| crystal | space group | system | functional | surface formation energy [J m-2] |
|---|---|---|---|---|
| La₂Y₃ intermetallic | R-3m | (10-11)-oriented surface, thickness t = 9.3 Å | r2SCAN+SOC | 1.03 |